DFT results

According to PBEsol, Ga0.75Sc0.25N with 8.33% cation-site Gd doping in the layered-hexagonal (h-BN-type) phase, layers held planar (unstressed, disorder represented by a single Ga32Sc12Gd4N48 quasirandom cell) (remark: not checked against measurements) has a ΔE relative to wurtzite of 207.4 meV per formula unit. According to r²SCAN+rVV10, Ga-doped zinc-blende AlN (50% of cations replaced) (unstressed, disorder represented by a single Al24Ga24N48 quasirandom cell) (remark: not checked against measurements) has a ΔE relative to wurtzite of 24.0 meV per formula unit. According to r²SCAN+rVV10, Sc-substituted GaN in the rocksalt structure (Sc cation-site fraction 16.7%) (unstressed, disorder represented by a single Ga40Sc8N48 quasirandom cell) (remark: this method missed its lab check) has a ΔE relative to wurtzite of 583.1 meV per formula unit. According to HSE06 on r²SCAN+rVV10 geometries, ZB Al0.75Sc0.25N containing zirconium dopants on 18.8% of cation sites and compensating cation vacancies at a site fraction of 6.25% (unstressed, disorder represented by a single Al24Sc12Zr9N48 quasirandom cell) (remark: not checked against measurements) has a ΔE relative to wurtzite of 160.9 meV per formula unit. At the r2SCAN level, GaN with 4.17% cation-site Sb doping in the layered-hexagonal (h-BN-type) phase, layers held planar (unstressed, disorder represented by a single Ga46Sb2N48 quasirandom cell) (remark: not checked against measurements) shows a ΔE relative to wurtzite of 487.4 meV per formula unit. At the PBEsol level, layered hexagonal (held flat) GaN with Sc on 50% of the cation sites, with the dopants filling whole columns along c (stress-free, Ga24Sc24N48 cell) (remark: not checked against measurements) shows a ΔE relative to wurtzite of 69.1 meV per formula unit. At the PBEsol level, the layered hexagonal polymorph of AlN (kept unbuckled) containing 4.17% calcium in its cation sublattice and 4.17% oxygen in its anion sublattice (unstressed, disorder represented by a single Al46Ca2N46O2 quasirandom cell) (remark: not checked against measurements) shows a ΔE relative to wurtzite of 176.8 meV per formula unit. According to r²SCAN+rVV10, Gd-doped zinc-blende Al0.75Sc0.25N (12.5% of cations replaced) (unstressed, disorder represented by a single Al30Sc12Gd6N48 quasirandom cell) (remark: not checked against measurements) has a ΔE relative to wurtzite of 113.7 meV per formula unit. According to r²SCAN+rVV10, Al0.83Sc0.17N with 16.7% cation-site Ga doping in the layered-hexagonal (h-BN-type) phase, layers held planar (unstressed, disorder represented by a single Al32Sc8Ga8N48 quasirandom cell) (remark: not checked against measurements) has a ΔE relative to wurtzite of 204.0 meV per formula unit. According to LDA, zinc blende AlN co-doped with 16.7% Li and 16.7% V on the cation sites (unstressed, disorder represented by a single Al32Li8V8N48 quasirandom cell) (remark: not checked against measurements; a structure wasn't relaxed in its final electronic state; a structure has almost no gap, so the k-mesh may be too coarse; an electronic state is unsure; sensitive to the k-mesh or electronic state) has a ΔE relative to wurtzite of 15.6 meV per formula unit. According to LDA, layered hexagonal (held flat) GaN with Nd on 4.17% of the cation sites (stress-free, one quasi-random Ga46Nd2N48 cell) (remark: not checked against measurements) has a ΔE relative to wurtzite of 456.8 meV per formula unit. According to r2SCAN, Sc-substituted AlN in the rocksalt structure (Sc cation-site fraction 16.7%) (unstressed, disorder represented by a single Al40Sc8N48 quasirandom cell) (remark: the same calculation in r2SCAN+rVV10 missed its lab check) has a ΔE relative to wurtzite of 217.6 meV per formula unit. According to PBEsol, zinc blende AlN co-doped with 33.3% Zn and 16.7% Ta on the cation sites (unstressed, disorder represented by a single Al24Zn16Ta8N48 quasirandom cell) (remark: not checked against measurements) has a ΔE relative to wurtzite of 43.1 meV per formula unit. At the HSE06 on r²SCAN+rVV10 geometries level, layered hexagonal (held flat) Al0.67Sc0.33N with compensating vacancies on 4.17% of the cation sites and compensating vacancies on 4.17% of the N sites (unstressed, disorder represented by a single Al30Sc16N46 quasirandom cell) (remark: not checked against measurements) shows a ΔE relative to wurtzite of 47.2 meV per formula unit. According to r2SCAN, zinc blende GaN co-doped with 8.33% Mg and 8.33% Zr on the cation sites (unstressed, disorder represented by a single Ga40Mg4Zr4N48 quasirandom cell) (remark: not checked against measurements) has a ΔE relative to wurtzite of 20.1 meV per formula unit. At the HSE06 on r²SCAN+rVV10 geometries level, zinc and silicon co-doped Al0.75Sc0.25N, rocksalt phase, at 2.08% and 2.08% of the cation sites, respectively (unstressed, disorder represented by a single Al34Sc12SiZnN48 quasirandom cell) (remark: the same calculation in r2SCAN+rVV10 missed its lab check) shows a ΔE relative to wurtzite of 182.5 meV per formula unit. At the r2SCAN level, Zn-doped rocksalt Al0.75Sc0.25N with 12.5% cation substitution and charge-compensating vacancies on 4.17% of the nitrogen sites (unstressed, disorder represented by a single Al30Sc12Zn6N46 quasirandom cell) (remark: the same calculation in r2SCAN+rVV10 missed its lab check) shows a ΔE relative to wurtzite of 154.1 meV per formula unit. According to PBEsol, Er-substituted AlN in the rocksalt structure (Er cation-site fraction 50%) (unstressed, disorder represented by a single Al24Er24N48 quasirandom cell) (remark: the same calculation in r2SCAN+rVV10 missed its lab check) has a ΔE relative to wurtzite of 146.1 meV per formula unit. At the HSE06 on r²SCAN+rVV10 geometries level, Ge-doped layered hexagonal Al0.75Sc0.25N with charge-compensating cation vacancies (Ge on 18.8%, vacancies on 6.25% of cation sites), layers held flat (unstressed, disorder represented by a single Al24Sc12Ge9N48 quasirandom cell) (remark: not checked against measurements) shows a ΔE relative to wurtzite of 157.8 meV per formula unit. According to LDA, zinc blende ZnO with Li on 25% of the cation sites and Sc on 25% of the cation sites (stress-free, one quasi-random Zn24Li12Sc12O48 cell) (remark: not checked against measurements) has a ΔE relative to wurtzite of 62.3 meV per formula unit. According to HSE06 on r²SCAN+rVV10 geometries, GaN with 4.17% cation-site Yb doping in the layered-hexagonal (h-BN-type) phase, layers held planar (unstressed, disorder represented by a single Ga46Yb2N48 quasirandom cell) (remark: not checked against measurements) has a ΔE relative to wurtzite of 455.7 meV per formula unit. According to HSE06 on r²SCAN+rVV10 geometries, B-substituted AlN in the rocksalt structure (B cation-site fraction 16.7%) (unstressed, disorder represented by a single Al40B8N48 quasirandom cell) (remark: the same calculation in r2SCAN+rVV10 missed its lab check) has a ΔE relative to wurtzite of 402.0 meV per formula unit. According to LDA, rock salt AlN with Cr on 41.7% of the cation sites (stress-free, one quasi-random Al28Cr20N48 cell) (remark: the same calculation in r2SCAN+rVV10 missed its lab check; an electronic state is unsure; a structure has almost no gap, so the k-mesh may be too coarse; a structure wasn't relaxed in its final electronic state; sensitive to the k-mesh or electronic state) has a ΔE relative to wurtzite of -210.6 meV per formula unit. According to LDA, Al0.75Sc0.25N with 2.08% cation-site Lu doping in the layered-hexagonal (h-BN-type) phase, layers held planar (unstressed, disorder represented by a single Al35Sc12LuN48 quasirandom cell) (remark: not checked against measurements) has a ΔE relative to wurtzite of 67.4 meV per formula unit. According to r2SCAN, zinc blende GaN with Zn on 25% of the cation sites and Zr on 25% of the cation sites (stress-free, one quasi-random Ga24Zn12Zr12N48 cell) (remark: not checked against measurements) has a ΔE relative to wurtzite of 39.1 meV per formula unit. According to HSE06 on r²SCAN+rVV10 geometries, Sc-substituted GaN in the rocksalt structure (Sc cation-site fraction 25%) (unstressed, disorder represented by a single Ga36Sc12N48 quasirandom cell) (remark: the same calculation in r2SCAN+rVV10 missed its lab check) has a ΔE relative to wurtzite of 536.8 meV per formula unit. At the PBEsol level, Lu-doped zinc-blende Al0.83Sc0.17N (16.7% of cations replaced) (unstressed, disorder represented by a single Al32Sc8Lu8N48 quasirandom cell) (remark: not checked against measurements) shows a ΔE relative to wurtzite of 99.5 meV per formula unit. According to PBEsol, Al0.75Sc0.25N with 2.08% cation-site Gd doping in the layered-hexagonal (h-BN-type) phase, layers held planar (unstressed, disorder represented by a single Al35Sc12GdN48 quasirandom cell) (remark: not checked against measurements) has a ΔE relative to wurtzite of 85.2 meV per formula unit. According to LDA, AlN with 8.33% cation-site Lu doping in the layered-hexagonal (h-BN-type) phase, layers held planar (unstressed, disorder represented by a single Al44Lu4N48 quasirandom cell) (remark: not checked against measurements) has a ΔE relative to wurtzite of 160.8 meV per formula unit. According to HSE06 on r²SCAN+rVV10 geometries, Gd-doped zinc-blende Al0.75Sc0.25N (16.7% of cations replaced) (unstressed, disorder represented by a single Al28Sc12Gd8N48 quasirandom cell) (remark: not checked against measurements) has a ΔE relative to wurtzite of 120.0 meV per formula unit. According to LDA, zinc blende GaN with Mg on 6.25% of the cation sites and compensating vacancies on 2.08% of the N sites (stress-free, one quasi-random Ga45Mg3N47 cell) (remark: not checked against measurements) has a ΔE relative to wurtzite of 10.6 meV per formula unit. According to LDA, zinc blende Al0.83Sc0.17N with Y on 2.08% of the cation sites (stress-free, one quasi-random Al39Sc8YN48 cell) (remark: not checked against measurements) has a ΔE relative to wurtzite of 73.6 meV per formula unit.